Simulation summary

1. Al$_2$VO$_5$ (aluminum vanadium oxide) (space group Cmcm, orthorhombic), (001) face, thickness t = 9.6 Å: GGA-PBEsol γ$_{surf}$ 1.0 J m⁻²
2. C$_4$N$_4$PtRb$_2$ (space group Imma, orthorhombic): HSE06 theoretical largest E$_g$ near the Fermi energy 3.820 eV, theoretical energy gap between occupied and unoccupied states 3.820 eV
3. intermetallic Ti$_3$Rh$_2$In$_3$ (space group P$\bar{6}$2m, hexagonal), Ti$_\text{In}^{×}$ center, vs. pure elements, 24 atoms/cell: PET-OMat-S (machine-learned potential) energy of formation 0.5 eV
4. NbPdZn2 (space group P4/mmm), (110) surface, 4.1 Å film: GGA-PBEsol γ$_{surf}$ 1.7 J m⁻²
5. PbGaF$_5$ (lead gallium fluoride) (space group C2/c, monoclinic): GGA-PBEsol m$_h$* (harmonic average over directions) 2.373 m_e
6. Pd3ZnIn2 (space group P4/mmm): SOGGA electronic DOS in a window of about ±0.4 eV centered on the Fermi energy 0.383 states/eV per atom
7. CSiTi$_3$, (001) surface slab, about 12 Å thick, orientation given in the ordered crystal's axes, with hafnium in place of the outermost titanium: HSE06 electronic DOS in a window of about ±0.2 eV centered on the Fermi energy 0.484 states/eV per atom
8. GaAl$_6$Sb$_7$ (gallium aluminum antimonide) (space group R3m, rhombohedral), V$_\text{Sb}^{×}$ center (site 2 of 7), vs. pure elements, 42 atoms/cell: optB88-vdW (remark: doubtful: it includes the strain energy of another functional's geometry) energy of formation 3.1 eV
9. intermetallic Ir$_4$Cu(101) surface (space group I4/m, tetragonal), thickness t = 6.4 Å: r2SCAN+SOC electronic DOS in a window of about ±0.2 eV centered on the Fermi energy 1.056 states/eV per atom
10. intermetallic Pd$_5$AuIn$_6$ (space group P2/m, monoclinic), C$_\text{i}^{×}$ center, vs. pure elements, 24 atoms/cell: r2SCAN+SOC (remark: doubtful: it includes the strain energy of another functional's geometry) energy of formation 4.0 eV
11. Ga$_4$In$_4$Se$_7$Te (space group P1, triclinic), Tl$_\text{In}$ center (site 1 of 4), 1 of 8 replaced: HSE06+D3(BJ) (remark: doubtful: it includes the strain energy of another functional's geometry) substitution energy E$_{sub}$ 0.8 eV
12. intermetallic LaPt$_6$Ga$_4$ (space group P$\bar{6}$m2, hexagonal), La$_\text{Ga}^{×}$ center (9-fold site), vs. pure elements, 33 atoms/cell: r²SCAN (remark: doubtful: the cell, or its vacuum, may be too small for this result) energy of formation 1.3 eV
13. intermetallic Zr$_6$CoSn$_2$ (space group P$\bar{6}$2m, hexagonal), V$_\text{Sn}^{×}$ center, vs. pure elements, 27 atoms/cell: MACE-MPA-0 (machine-learned potential) energy of formation 3.3 eV
14. PdNiF$_6$ (palladium nickel fluoride) (space group R$\bar{3}$, rhombohedral), (11$\bar{2}$0) face, thickness t = 12.3 Å: PBEsol+U net magnetization 0.2 μB/atom
15. TlCrOsO6 (space group P312), (11-20) surface, 10.2 Å film: GGA-PBEsol γ$_{surf}$ 0.1 J m⁻²
16. intermetallic Sr$_2$Au$_3$Al$_6$ (space group P$\bar{6}$2m, hexagonal): r²SCAN theoretical E$_{gap}$ 0.0 eV
17. NbS$_8$Se$_2$Sn$_4$ (space group P$\bar{3}$m1, trigonal), Cl$_\text{Se}$ center, 1 of 6 replaced: r2SCAN+D3(BJ) a 3.648 Å, lattice constant c 29.87 Å, doped-site bond distance d$_{avg}$, averaged over the 3 nearest neighbours 2.740 Å, change in cell volume per atom 0.200 %
18. C$_5$GeSi$_4$ (space group C2, monoclinic), Al$_\text{Ge}$ center, 1 of 4 replaced: r²SCAN theoretical largest E$_g$ near the Fermi energy 0.854 eV, theoretical energy gap between occupied and unoccupied states 0.000 eV
19. YVSe$_4$ (yttrium vanadium selenide) (space group I4$_1$/a, tetragonal): vdW-DF formation energy -1.0 eV/atom
20. wurtzite magnesium telluride (space group P6$_3$mc, hexagonal), Re$_\text{Mg}$ center, 1 of 24 replaced: r2SCAN+D3(BJ) total spin moment per cell 5 μ_B, largest on-site spin moment 3.479 μ_B
21. MgHg$_2$Se$_3$ (magnesium mercury selenide) (space group Imm2, orthorhombic), (100) face, thickness t = 4.3 Å: HSE06 ionization potential (IP) 6.2 eV
22. RuWO$_5$ (ruthenium tungsten oxide) (space group Amm2, orthorhombic): r²SCAN electronic DOS in a window of about ±0.4 eV centered on the Fermi energy 0.236 states/eV per atom
23. dimagnesium tricarbide (space group Pnnm, orthorhombic): GW (G0W0 from r2SCAN) theoretical largest E$_g$ near the Fermi energy 2.966 eV, theoretical energy gap between occupied and unoccupied states 2.966 eV
24. intermetallic SrCa$_2$Au$_3$(101) surface (space group P4/mmm, tetragonal), thickness t = 13.8 Å: HSE06 electronic DOS in a window of about ±0.2 eV centered on the Fermi energy 0.555 states/eV per atom
25. HgS (space group C2): GGA-PBEsol effective mass of electrons 0.74 m_e; vs expt.: HgS (sphalerite, F-43m): electron mass 0.045 m_e
26. intermetallic TiTa$_3$Mo$_4$ (space group P4/mmm, tetragonal), V$_\text{Ta}^{×}$ center (site 1 of 3), calculated in a cell of 32 atoms: GGA-PBEsol electronic DOS in a window of about ±0.4 eV centered on the Fermi energy 0.939 states/eV per atom
27. H$_2$LiN (space group C2/c, monoclinic), 2D form, thickness 1 layer: MVS effective mass of electrons 0.72 m_e
28. intermetallic Fe$_3$Ir, (100) surface slab, t$_{film}$ ≈ 8 Å, surface ∥ parent {0001}_hex, Co replacing the outermost Fe: GGA-PBEsol (remark: doubtful) electron work function 5.3 eV
29. intermetallic Ba$_2$Sr$_7$, (10$\bar{1}$1) surface slab, parent-cubic {811} orientation, thickness of about 10 Å, with replacement of the outermost strontium by europium: GGA-PBEsol electronic DOS in a window of about ±0.2 eV centered on the Fermi energy 1.458 states/eV per atom, spin polarization near the Fermi level 5.85 %, largest on-site spin moment 7.165 μ_B
30. Ta$_2$NbWS$_8$ (tantalum niobium tungsten sulfide) (space group P3m1, trigonal), P$_\text{S}$ center (site 4 of 8), 1 of 32 replaced: r2SCAN+rVV10 a 3.291 Å, lattice constant c 24.68 Å, doped-site bond distance d$_{avg}$, averaged over the 3 nearest neighbours 2.446 Å, change in cell volume per atom 0.070 %
31. intermetallic HfRhAl (space group Pnma, orthorhombic), Zn$_\text{Al}$ center, 1 of 8 replaced: GGA-PBEsol substitution energy E$_{sub}$ 0.7 eV
32. MnGeTe3 (space group R-3), sheet, 1 layer: HSE06 net magnetization 0.8 μB/atom